First-principles data

Compound & Symmetry & System & Method & Remark & Result \\
\hline
H5 Rh1 Sr2 & I4mm, tetragonal & - & r2SCAN+rVV10 & - & volume per atom 13.5 Å³ per atom \\
Hg10 Te9 & P3m1, trigonal & - & r²SCAN & - & volume per atom 36.4 Å³ per atom \\
As1 Cr2 O6 & P42/mnm, tetragonal & - & r2SCAN+U & - & highest magnetic moment on any atom 2.15 μ_B; magnetization 0.68 T; unsigned degree of spin polarisation at EF 100 %; ferromagnetic stabilization energy relative to the lowest competing magnetic order 30.4 meV per magnetic atom \\
Br6 Co1 Th1 & R3, rhombohedral & - & r2SCAN+U & - & volume per atom 34.3 Å³ per atom \\
Ga1 Rb1 Se2 & C2/c, monoclinic & - & r²SCAN & - & mass per unit volume 4.29 g/cm^3; energy above the lowest-energy combination of other phases -69 meV atom⁻¹; cohesive energy 3.31 eV per atom \\
B10 Cr7 & Cmmm, orthorhombic & - & r²SCAN & - & G 197 GPa; E-modulus 459 GPa \\
Be3 Ca1 Eu1 O5 & P3, trigonal & - & r²SCAN & the magnetic order is undecided & net magnetization 0.70 Bohr magnetons per atom \\
Ir1 P1 Ti1 & F-43m, cubic & - & r²SCAN & - & heat of formation -1.06 eV per atom \\
B4 Os2 Re3 V3 & P1, triclinic & non-spin-polarized & r²SCAN & - & mass per unit volume 14.33 g/cm^3; cohesive energy 6.94 eV per atom; total density of states (TDOS) at EF 0.54 per eV per atom \\
Au1 Bi3 Rh1 Sn1 & Cm, monoclinic & - & r²SCAN & - & heat of formation -0.06 eV per atom \\
CdCl2-type CoCl2 & - & - & r2SCAN+rVV10 fit to orders, mean field & - & mean-field Néel temperature T_N from energy mapping 64 K \\
F3 W1 & Pm-3m, cubic & - & r2SCAN+U+rVV10 & - & energy above the lowest-energy combination of other phases 57 meV atom⁻¹ \\
Ba2 Br1 N1 & R-3m, rhombohedral & - & r2SCAN+rVV10 & - & bulk modulus B 45 GPa \\
K2CuMnF6 & P4/mmm & - & r2SCAN+U & - & mass per unit volume 3.76 g/cm^3; total density of states (TDOS) at EF 0.195 per eV per atom \\
Ba1 Be2 O8 V2 & P-3, trigonal & - & r2SCAN+rVV10 & - & heat of formation -2.82 eV per atom \\
As4 Cd3 Li6 & R3m, rhombohedral & - & r²SCAN & - & heat of formation -0.64 eV per atom \\
VO(BO3) & P3m1 & - & GGA-PBE & - & heat of formation -2.32 eV per atom \\
F6 Hf1 Pb1 & P-6, hexagonal & - & r2SCAN+rVV10 & - & net magnetization 0.00 Bohr magnetons per atom \\
Cu2 Ge3 Mn4 Ni7 & Cm, monoclinic & - & r²SCAN & - & mass per unit volume 8.47 g/cm^3; cohesive energy 4.29 eV per atom; total density of states (TDOS) at EF 0.375 per eV per atom \\
F6 Sr1 Yb2 & P-6, hexagonal & - & HSE06 & - & calculated smallest direct band-gap energy Eg,dir 2.10 eV \\
EuMgPtSn & F-43m & - & GGA-PBE & - & volume per atom 21.6 Å³ per atom \\
Pm1 Zn6 & I4/mmm, tetragonal & - & r²SCAN & - & volume per atom 16.5 Å³ per atom \\
Cl1 S2 Sc1 Tl2 & P21/m, monoclinic & - & r²SCAN & - & mass per unit volume 5.87 g/cm^3; cohesive energy 4.00 eV per atom \\
Eu2 O4 V1 & I4/mmm, tetragonal & - & r²SCAN & - & heat of formation -3.13 eV per atom \\
Ca1 Fe1 H5 Y1 & Imm2, orthorhombic & - & r²SCAN & - & heat of formation -0.52 eV per atom \\
Cl4 Tl1 Y1 & P2/c, monoclinic & - & r2SCAN+rVV10 & - & volume per atom 30.3 Å³ per atom \\
terlinguaite (Hg2OCl) & - & - & HSE06 & - & calculated smallest direct band-gap energy Eg,dir 2.96 eV \\
TmNiO3 perovskite & P21/c, monoclinic & - & r2SCAN+U & - & mass per unit volume 8.92 g/cm^3; energy above the lowest-energy combination of other phases -30 meV atom⁻¹ \\
As2 Eu5 Te1 & I4/mcm, tetragonal & - & GGA-PBE & - & heat of formation -1.17 eV per atom \\
Be1 O16 S4 Sc2 & P-4, tetragonal & - & an optimally tuned hybrid (PBE-based) & - & min. direct gap minus Eg (optimally tuned hybrid DFT) 0.06 eV; tuned short-range Hartree–Fock exchange fraction 41.5 %; spread of the Wannier function used for tuning 3.44 Å² \\
Cr1 F6 Ru1 & R-3, rhombohedral & - & r2SCAN+U & - & calculated energy gap 0.80 eV \\
Li2 O5 Sn1 Ti1 & P4/nmm, tetragonal & - & HSE06 & - & heat of formation -2.27 eV per atom \\